Simulation summary

compound; space group; case; theory; remark; result
aluminium nitride; -; Na at the Al position, ground-state structure at each charge state q; r2SCAN meta-GGA; not checked against measurements; "lowest principal value of the elastic dipole (positive if it expands the crystal) (charge -1, Fermi level at the valence band top) 5.5 eV; middle principal value of the elastic dipole (positive if it expands the crystal) (charge -1, Fermi level at the valence band top) 15.3 eV; highest principal value of the elastic dipole (positive if it expands the crystal) (charge -1, Fermi level at the valence band top) 17.9 eV"
4H-carborundum; -; pair made of H in an interstitial position and H in an interstitial position, ground-state structure at each charge state q; HSE06 hybrid DFT; "the pair may not be bound; not checked against measurements"; "lowest principal value of the elastic dipole (positive if it expands the crystal) (charge +2, Fermi level at the valence band top) 2.7 eV; middle principal value of the elastic dipole (positive if it expands the crystal) (charge +2, Fermi level at the valence band top) 12.0 eV; highest principal value of the elastic dipole (positive if it expands the crystal) (charge +2, Fermi level at the valence band top) 12.6 eV"
monoclinic hafnium(IV) oxide; -; pair made of Mg at the Hf position and Cu in an interstitial position, ground-state structure at each charge state q; HSE06 hybrid DFT; "the supercell may bias an open shell's anisotropy; not checked against measurements"; "lowest principal value of the elastic dipole (positive if it expands the crystal) (charge 0) 0.6 eV; middle principal value of the elastic dipole (positive if it expands the crystal) (charge 0) 3.9 eV; highest principal value of the elastic dipole (positive if it expands the crystal) (charge 0) 9.7 eV"
monoclinic indium gallium zinc oxide; #10; pair made of Li at the Zn position and H in an interstitial position, ordered cation sublattice, most stable configuration taken separately for each charge state; DD-r2SCAN; not checked against measurements; "lowest principal value of the elastic dipole (positive if it expands the crystal) (charge 0) -3.8 eV; middle principal value of the elastic dipole (positive if it expands the crystal) (charge 0) -0.8 eV; highest principal value of the elastic dipole (positive if it expands the crystal) (charge 0) 3.0 eV"
α-Al2O3; R-3c; Si on Al's site, in its lowest form at each charge; r2SCAN meta-GGA; not checked against measurements; "lowest principal value of the elastic dipole (positive if it expands the crystal) (charge +1, Fermi level at the valence band top) -7.0 eV; middle principal value of the elastic dipole (positive if it expands the crystal) (charge +1, Fermi level at the valence band top) -7.0 eV; highest principal value of the elastic dipole (positive if it expands the crystal) (charge +1, Fermi level at the valence band top) 1.9 eV"